We ran PET-OMat-S (machine-learned potential) on Zr2Co2Au [Immm] (remark: without LO-TO splitting) and found that its maximum zone-center phonon frequency (no LO-TO splitting) is 270 cm^-1.

When Rb2AuCuS2 [C2/m] is calculated with PBEsol, the V/N is 31 Å³/atom.

When ZrWN2 [P-6] is calculated with PBEsol, the frequency of the lowest Γ-point optical mode (negative values denote imaginary frequencies) is 150.9 cm^-1, the phonon-limited in-plane resistivity ρab at 300 K is 34.93 μΩ-cm, the phonon contribution to the c-axis resistivity at 300 K is 54.17 μΩ-cm, the λe-ph is 0.310 and the electron mean free path at 300 K is 10.55 nm.

When CsTaAs2 [I-42d] is calculated with TASK, the computed E_gap is 0.4 eV.

We ran r2SCAN on LiRh2Ge [Fm-3m] and found that its λe-ph is 0.124 and its electron mean free path at 300 K is 32.00 nm.

When CaF2-type CoSi2 (+2% (001) biaxial strain, out-of-plane dimension fixed) is calculated with r2SCAN, the computed E_gap is 0.0 eV.

We ran r2SCAN on Al3PAs2 [Imm2] and found that its a-axis lattice constant is 3.967 Å, its cell parameter along the b axis is 11.89 Å, its c is 5.604 Å, its D_calc is 3.288 g/cm^3, its avg. NN distance rNN is 2.401 Å and its minimum first-shell coordination distance d_min of P is 2.373 Å.

We ran HSE06 on W5Au [Cmmm] (on the lattice of Ta5Au) and found that its computed E_gap is 0.0 eV.